Crystal & Symmetry & Case & Method & Remark & Result \\
\hline
L12 Pd3V & - & Rh_V center, substitution level 1/8 & optB88-vdW & - & density of states within about 0.4 eV of the Fermi energy 1.165 states/eV per atom; spin polarisation near the Fermi level 44.23 %; highest spin moment of any atom 1.388 μB \\
RuRhCoAl3 & P3m1 & Si substituting for Al (next to 6 Al, 3 Co, 2 Rh and 3 Ru), 1 in 18 & r²SCAN & - & density of states within about 0.4 eV of the Fermi energy 0.217 states/eV per atom \\
InNa4Br5 (100) surface & I4/m, tetragonal & 19.2 Å thin film & sX-LDA & - & computed smallest valence-to-conduction band gap at the same k-point 2.917 eV \\
Zn5Au (10-10) surface & P-62m, hexagonal & 16.5 Å thin film & r²SCAN & - & nearest-neighbor distance averaged over all atoms 2.641 Å; film thickness measured between the outermost atomic centers 14.85 Å; minimum nearest-neighbour distance 2.528 Å \\
Al2Mo5Ti & P-4m2, tetragonal & Al_Ti^× center, 32 atoms per supercell, pure elements as reference & PBEsol & - & formation enthalpy 1.05 eV \\
Ga2NbZr3C2 & P3m1, trigonal & V_C^× center (next to 6 Zr), 32 atoms per supercell, pure elements as reference & MACE-MPA-0 (machine-learned potential) & - & formation enthalpy 2.80 eV \\
Al6Pt2TiTa3 & P3m1, trigonal & - & PBEsol & - & average volume per atom 15.3 Å³ per atom \\
Sc4Co2Au & R-3m & (0001) surface, 21.3 Å film & PBEsol & - & γ_surf 1.26 J/m^2 \\
Sc3SiN & - & slab model of the (100) surface, about 9 Å thick, orientation given in the ordered crystal's axes, with gallium in place of the outermost scandium & HSE03+SOC & - & computed band gap 0.00 eV \\
stannite CdCu2SiTe4 & I-42m, tetragonal & W_Cu center, 10% W substitution & r²SCAN & - & computed largest energy gap near the Fermi level 0.325 eV; computed ε(lowest unoccupied) − ε(highest occupied) 0.000 eV \\
Zr4PtCu & P4/mmm & (110) surface, 4.6 Å film & PBEsol & - & γ_surf 1.82 J/m^2 \\
GaAuSc & P-62m, hexagonal & - & PET-OMat-S (machine-learned potential) & - & c44 62.67 GPa; Poisson's ratio (Hill) 0.304 \\
Ti2As & Pnma, orthorhombic & Ga_As center, substitution level 1/8 & r²SCAN+SOC & - & substitutional energy 1.87 eV \\
PbPdF6 (11-20) surface & R-3m, rhombohedral & 7.3 Å thin film & HSE06 & - & electron affinity 6.35 eV \\
Ba3As2Sb & P-62m, hexagonal & - & revTPSS & doubtful: it includes the strain energy of another functional's geometry & formation energy from the elements -1.11 eV per atom \\
Ru4RhPt3 & P4mm & (110) surface, 5.7 Å film & HSE06 & - & computed band gap 0.00 eV \\